First-principles data

- monoclinic PdSe2 (P2_1/c), ε_biax = -3% in the (010) plane, all other strains zero: rVV10 elastic strain energy 15.94 meV per atom, direction-averaged in-plane stress σip (positive for tension) -3.980 GPa
- tetragonal ordered Hf0.2Zr0.8Zn (P4/mmm), +1.6% strain along the [100] axis, no transverse cell relaxation: PET-OMat-S (machine-learned potential) elastic strain energy 1.842 meV per atom, uniaxial stress σ (positive in tension) 1.964 GPa
- Ag2HgSnSTe3 (Cm), +1.6% biaxial strain in the (010) plane, other dimensions held: GGA-PBEsol elastic strain energy 4.612 meV per atom, direction-averaged in-plane stress σip (positive for tension) 1.499 GPa
- tetragonal Ni3P (I-4), uniaxial strain ε = -2.4% along [001]: MACE-MPA-0 (machine-learned potential) elastic strain energy 3.162 meV per atom, uniaxial stress σ (positive in tension) -3.921 GPa
- orthorhombic BAl6P2As5 (Imm2), ε_biax = +1% in the (001) plane, all other strains zero: PET-MAD-S 1.6+D3(BJ) (machine-learned potential) elastic strain energy 2.243 meV per atom, direction-averaged in-plane stress σip (positive for tension) 1.707 GPa
- orthorhombic Ti5C2N3 (Immm), -3% isotropic strain within the (001) plane: SevenNet-0 (machine-learned potential) elastic strain energy 30.41 meV per atom, direction-averaged in-plane stress σip (positive for tension) -17.01 GPa
- tetragonal Fe5CoNi2 (I4/mmm), ε_biax = +2% in the (001) plane, all other strains zero: GGA-PBEsol (remark: doubtful) elastic strain energy 10.99 meV per atom
- orthorhombic Ru2TaVO8 (Imm2), ε_biax = +2.4% in the (010) plane, all other strains zero: r²SCAN (remark: doubtful) elastic strain energy 22.91 meV per atom